Crystal & Space group & Case & Theory & Surface energy σ [J/m2] \\
\hline
AuGe32Si31 & P-43m & (211) surface & r2SCAN meta-GGA & 1.31 \\
La4Ir & I41/amd & (1 0 1) slab & r2SCAN meta-GGA & 0.66 \\
HoIn & Pm-3m & (211) surface & GGA-PBEsol & 1.13 \\
NiIr3 & I4/mmm & (1 1 0) slab & r2SCAN meta-GGA & 2.76 \\
Ti2GeO6 & Ibam & (1 0 0) slab & r2SCAN+rVV10 & 0.71 \\
SrPt3Cu2 & P6/mmm & (11-20) slab & r2SCAN meta-GGA & 1.60 \\
InSbS3 & Pnma & (0 0 1) slab & r2SCAN+rVV10 & 0.21 \\
Ga3AlP4 & P-43m & (311) surface & r2SCAN+rVV10 & 1.34 \\